DFT results

At the rev-vdW-DF2//r2SCAN+rVV10 level, WCl5 adsorbed on hydroxylated wurtzite ZnO(0001), with 5.6 bridging OH per nm² (coverage 0.92 per nm², intact) (remark: not checked against measurements; the slab has an unscreened polarization field; at best metastable, as a reacted form is lower in r2SCAN+rVV10; a bond of the surface opens) shows an adsorption energy (negative if bound) of -4.16 eV.

At the rev-vdW-DF2 level, atomic F adsorbed on Al-terminated γ-TiAl(110) precovered with 21.2 F per nm² (1.37 nm² cell) (remark: this method missed its lab check on clean surfaces; the surface itself rearranges; an adsorbed state may be short-lived; the layer has a lower arrangement that the search missed; may include a further rebuilding of the surface; the layer is metastable) shows an adsorption energy (negative if bound) of -6.18 eV.

At the r2SCAN+rVV10 in VASP level, GaMe3 adsorbed on bare 4H-SiC(11-20) (coverage 0.93 per nm², intact) (remark: this method missed its lab check; partly dissociated, with a bond stretched by over 18%; at best metastable, as a reacted form is lower in r2SCAN+rVV10) shows an adsorption energy (negative if bound) of -2.66 eV.

According to rev-vdW-DF2, CH3 on Cl/Mo(110) at an Cl precoverage of 8.9 atoms/nm² (1.12 nm² cell) (remark: this method missed its lab check on clean surfaces; the layer rearranges into a higher form than its reference, and a lower one may exist) has an adsorption energy (negative if bound) of -1.14 eV and a change in adsorption energy from the clean surface (positive if weaker) of 1.54 eV.

According to optB88-vdW//rev-vdW-DF2, cyclo-CH2CH2CH2CH2CH2CH2 adsorbed on Pt(111) (remark: the same calculation in rev-vdW-DF2 missed its lab check) has an adsorption energy (negative if bound) of -0.86 eV and a formation energy (against CH4(g) and H2(g)) of 2.97 eV.

According to r2SCAN+rVV10//rev-vdW-DF2, atomic F adsorbed on Al-terminated Al3Ti(110) precovered with 15.0 F per nm² (1.4 nm² cell) (remark: the same calculation in rev-vdW-DF2 missed its lab check on clean surfaces; the surface itself rearranges; the layer rearranges into a higher form than its reference, and a lower one may exist; an adsorbed state may be short-lived; the layer has a lower arrangement that the search missed; may include a further rebuilding of the surface) has an adsorption energy (negative if bound) of -5.21 eV and a change in adsorption energy from the clean surface (positive if weaker) of 0.04 eV.

At the ωB97M-V//r2SCAN+rVV10 level, SiMe3(NMe2) adsorbed on hydroxylated MgO(111), with 13.1 bridging OH per nm² (coverage 1.09 per nm², intact) (remark: not checked against measurements) shows an adsorption energy (negative if bound) of -0.67 eV.

According to r2SCAN+rVV10, GaEt3 adsorbed on fluorinated monoclinic ZrO2(-111), with 18.0 F per nm² (coverage 0.75 per nm², intact) (remark: not checked against measurements; the surface is metastable, as it has a lower form) has an adsorption energy (negative if bound) of -0.77 eV.